CH3CH* dissociation to CH3C* + H* at the (321) surface of molybdenum by RPBE//rev-vdW-DF2 => reaction barrier measured from the adsorbed reactant 0.41 eV
SiH3SiH2(ads) → SiH3(ads) + SiH2(ads) on mixed-terminated (Co/Si) CoSi(100) by RPBE//rev-vdW-DF2 (remark: the saddle has no imaginary mode on a rigid slab) => reaction barrier measured from the adsorbed reactant 0.39 eV
decomposition of adsorbed Al(N(CH3)2)3I to adsorbed Al(N(CH3)2)3 and adsorbed I on γ-TiAl(110) with Al termination by RPBE//rev-vdW-DF2 => reaction barrier measured from the adsorbed reactant 0.63 eV
reaction Ru(cymene)(chd)* → Ru(cyclo[CH2CHCHCHCHCH])(cymene)* + H* on Ru(10-11), chd: 1,3-cyclohexadiene, cymene: p-cymene by RPBE//rev-vdW-DF2 (remark: a lower path, on which other bonds change too, may exist; the reactant is unbound in this method, so this means little) => reaction barrier measured from the adsorbed reactant 0.28 eV
Al(C2H5)Br2(ads) → AlBr2(ads) + C2H5(ads) on mixed-terminated (Al/Sc) Al3Sc(111) by rev-vdW-DF2 (remark: this method missed its lab check) => reaction barrier measured from the adsorbed reactant 0.98 eV, transition-state energy referenced to the vapour-phase reactant -1.07 eV
PF3* → PF2* + F* on Al/Co-terminated CoAl(110) by RPBE//rev-vdW-DF2 => reaction barrier measured from the adsorbed reactant 0.89 eV, transition-state energy referenced to the vapour-phase reactant -0.45 eV
the reaction CH3CHCH2* → CH3CCH2* + H* on Ni-terminated δ-Ni2Si(100) (axes b < a < c) by RPBE//rev-vdW-DF2 => reaction barrier measured from the adsorbed reactant 1.21 eV, transition-state energy referenced to the vapour-phase reactant 0.59 eV
CH2NH2* dissociation to CH2NH* and H* on C54-phase TiSi2(131) with mixed Si/Ti termination (indexed with a < b < c) by RPBE//rev-vdW-DF2 => reaction barrier measured from the adsorbed reactant 1.02 eV